When gaseous AlMe(dmae) (name: (2-dimethylaminoethoxo)(methyl)aluminium) is calculated with binary-encounter-Bethe (BEB) theory on G0W0 levels//ωB97X-D3(BJ) (remark: not checked against measurements), the electron-impact TICS at 8 eV is 0.484 Å², the electron-impact TICS at 10 eV is 1.04 Å², the electron-impact TICS at 12 eV is 1.99 Å², the electron-impact TICS at 15 eV is 4.07 Å², the electron-impact TICS at 20 eV is 8.71 Å² and the electron-impact TICS at 30 eV is 15.5 Å². When gaseous LaEt2(NH2) (name: amidodiethyllanthanum) is calculated with binary-encounter-Bethe (BEB) theory on G0W0 levels//ωB97X-D3(BJ) (remark: not checked against measurements), the electron-impact TICS at 8 eV is 0.185 Å², the electron-impact TICS at 10 eV is 1.51 Å², the electron-impact TICS at 12 eV is 2.91 Å², the electron-impact TICS at 15 eV is 5.71 Å², the electron-impact TICS at 20 eV is 10.7 Å² and the electron-impact TICS at 30 eV is 17.3 Å².